DFT results

We ran DFT (r2SCAN) on a pair of substitutional titanium (replacing ruthenium) and interstitial nitrogen atoms in Ru (ruthenium) (P6_3/mmc, hexagonal) (supercell size: 96 sites) (remark: not checked against measurements; only an order of magnitude, with no vibrational entropy) and found that its log₁₀ K_pair at 100 °C (dilute-limit equilibrium ratio of pair concentration to the product of isolated-solute concentrations, all per host atom) is 13.4 and its log₁₀ K_pair at 400 °C (dilute-limit equilibrium ratio of pair concentration to the product of isolated-solute concentrations, all per host atom) is 7.8.

When a pair of substitutional manganese (replacing molybdenum) and interstitial carbon atoms in Mo (molybdenum) (Im-3m, cubic) (supercell size: 108 sites) is calculated with PBEsol on rescaled r2SCAN geometries (remark: not checked against measurements; the functionals find different magnetic states; the interaction reaches far, so further shells and periodic images may matter; only an order of magnitude, with no vibrational entropy), the log₁₀ K_pair at 100 °C (dilute-limit equilibrium ratio of pair concentration to the product of isolated-solute concentrations, all per host atom) is 14.2 and the log₁₀ K_pair at 400 °C (dilute-limit equilibrium ratio of pair concentration to the product of isolated-solute concentrations, all per host atom) is 8.0.